First-principles data

ScGaAl2N4 in Pm by revTPSS => calculated smallest direct gap 3.168 eV
ZrTi3O8 in Cm by r2SCAN => calculated smallest direct gap 3.354 eV
SiSn in P3m1 by HSE06@PBE => calculated smallest direct gap 0.615 eV
anhydrite (CaSO4) in Cmcm, +0.8% uniaxial strain along [100] by PBEsol => calculated smallest direct gap 6.543 eV
rhombohedral Al4C3, ε_biax = +4.5% in the (0001) plane by HSE06 => calculated smallest direct gap 2.701 eV
WMoO6 in P4/mmm by r2SCAN => calculated smallest direct gap 0.510 eV
Ba4PbSn5O15 in P4/mmm by HSE06@PBE => calculated smallest direct gap 3.071 eV
Mo4S7Se in Cm, ε_biax = -1.6% in the (100) plane by GFN1-xTB (tight binding) (remark: doubtful: it relaxed to a cell whose proportions differ from the given one's by over 8%) => calculated smallest direct gap 1.292 eV